First-principles data

Calculations on Cu solute atom in the Σ7 (321)/[-111] symmetric tilt GB in face-centred cubic Al (Al-site substitution, d = 1.2 Å from the GB plane, GB area per solute 1.19 nm²) with r²SCAN (remark: this method missed its lab check) yield an energy of the segregated solute minus that of the solute on a substitutional site in bulk Al of -0.15 eV.